Computed values

Within ωB97M-V//r2SCAN+rVV10, MeOH adsorbed on bare tetragonal SrTiO3(001), TiO2-ended (coverage 0.83 per nm², intact) (remark: the real surface's reconstruction is left out) is found to have an energy of adsorption, negative when adsorption is favorable of -1.17 eV.
Within ωB97M-V//r2SCAN+rVV10, Sn(NMe2)4 adsorbed on bare GaN(10-10) (coverage 1.01 per nm², intact) (remark: not checked against measurements) is found to have an energy of adsorption, negative when adsorption is favorable of -4.92 eV.